DFT results

Formula  Symmetry  Case  Functional  Remark  Formation energy [eV/atom]
MoNbSe4  Pmma, orthorhombic  -  r2SCAN+rVV10  -  -0.86
Al3Mn3Si2Ge  Fmm2, orthorhombic  -  SCAN  doubtful: it includes the strain energy of another functional's geometry  -0.27
In2Sb2TeS5  Cm  -  r2SCAN+D3(BJ)-ATM  -  -0.46
NiMoB2  P21/m, monoclinic  -  DFT (LDA)  doubtful: it includes the strain energy of another functional's geometry  -0.42
ordered LiBa0.5Sr0.5Bi  P-3m1, trigonal  -  DFT (LDA)  doubtful: it includes the strain energy of another functional's geometry  -0.95
tI32-BaGe3  -  -  DFT-HSE06  -  -0.29
RuKO3  R-3m, rhombohedral  -  DFT (LDA)  doubtful: it includes the strain energy of another functional's geometry  -1.70
ordered Mg0.2Zn0.8Sc  P4/mmm, tetragonal  -  BEEF-vdW  doubtful: it includes the strain energy of another functional's geometry  -0.30
PdMgF6  R-3, rhombohedral  -  DFT-r2SCAN  -  -2.36
SnSc4Se2S  Imma, orthorhombic  -  DFT-r2SCAN  -  -1.58
TiHf2Se4Te2  C2/m, monoclinic  -  rVV10  -  -1.02
RuV3  Fm-3m, cubic  -  mBEEF  doubtful: it includes the strain energy of another functional's geometry  -0.35
ordered InSe0.75S0.25  P2/m, monoclinic  -  r2SCAN+rVV10  doubtful: it includes the strain energy of another functional's geometry  -0.67
AlLa2Si  Amm2, orthorhombic  -  PET-OMAD-S (machine-learned potential)  -  -0.57
ordered Mg0.5Zn0.5Sn3O4  -  2D sheet  MACE-MPA-0 (machine-learned potential)  -  -1.51
AuYMg2  Cmcm, orthorhombic  -  DFT-r2SCAN  -  -0.56
CdZn4Se3Te2  Imm2  -  mBEEF  doubtful: it includes the strain energy of another functional's geometry  -0.62
ordered Mg0.5Zn0.25Hg0.25Se0.5Te0.5  Amm2, orthorhombic  -  DFT-PBEsol  -  -0.65
Ga3AlIn2Te5Se  Cm, monoclinic  -  rev-vdW-DF2  -  -0.35
MoNb  Fd-3m, cubic  -  DFT-HSE06  doubtful: it includes the strain energy of another functional's geometry  -0.08
Ni2SrSi2  I4/mmm, tetragonal  -  DFT (LDA)  doubtful: it includes the strain energy of another functional's geometry  -0.64
RhAg2Ir4  Cmcm, orthorhombic  -  r2SCAN+SOC  doubtful: it includes the strain energy of another functional's geometry  0.25
Zn2Au4YMg  R-3m, rhombohedral  -  DFT-PBEsol  -  -0.52
ordered ScHf0.5Zr1.5Al3  Imm2, orthorhombic  -  DFT-PBEsol  -  -0.44
BiSc2SbTe6  Pm, monoclinic  -  DFT (LDA)  doubtful: it includes the strain energy of another functional's geometry  -0.67
SnSr2I6  C2/m, monoclinic  -  r2SCAN+D3(BJ)  -  -1.73
ordered Hf0.5Ti0.5Te2  P2/m, monoclinic  -  DFT-r2SCAN  doubtful: it includes the strain energy of another functional's geometry  -0.89
Cd2Sc2AlMg3  Immm, orthorhombic  -  PET-OMAD-S (machine-learned potential)  -  -0.22
Al4Co4RuSi  Amm2, orthorhombic  -  DFT-r2SCAN  doubtful: it includes the strain energy of another functional's geometry  -0.59
Y6P2SbAs3  Cm  -  DFT-HSE06  -  -1.74
MgAgCl3  P-31m  -  DFT-PBEsol  -  -1.32
scheelite-type RbO4I  -  -  BLYP  doubtful: it includes the strain energy of another functional's geometry  -0.67